Calculated properties

- ferroelectric LiNbO3 [R3c], Cd on Li's site: r2SCAN (remark: this charge state isn't settled) Cd–O nearest-neighbour bond length for charge 0 2.14 Å, displacement of Cd from the lattice site in charge state 0 0.22 Å
- HfZrO4 [Cmmm], Cd on Zr's site: DD-RSH-CAM (remark: this charge state isn't settled) Cd–O nearest-neighbour bond length for charge -2 2.22 Å, displacement of Cd from the lattice site in charge state -2 0.00 Å
- Dy2O3 [Ia-3], Cd_Dy center, Wyckoff 8a site, 6-fold coordinated by O, mean neighbour distance 2.28 Å: HSE06 (remark: this charge state isn't settled) Cd–O nearest-neighbour bond length for charge +1 2.21 Å, displacement of Cd from the lattice site in charge state +1 0.00 Å, Cd–O nearest-neighbour bond length for charge -1 2.33 Å, displacement of Cd from the lattice site in charge state -1 0.01 Å
- wurtzite BeO, Cd_Be center: HSE06 Cd–O nearest-neighbour bond length for charge -2 2.17 Å, displacement of Cd from the lattice site in charge state -2 0.12 Å